DFT results

We ran LDA on a ZrTi₂N₃(100) slab in C2/m (film thickness 19.6 Å) (remark: doubtful: it includes the strain energy of another functional's geometry) and found that its surface energy is 1.54 J/m2. Experiment gives the (110) surface of ZnTe (F-43m) a surface energy of 0.56 J/m² ((110) face, fracture energy, fracture experiments). When a cubic zinc telluride(110) slab (film thickness 4.3 Å) is calculated with PBE (remark: doubtful: it includes the strain energy of another functional's geometry), the surface energy is 0.26 J/m2.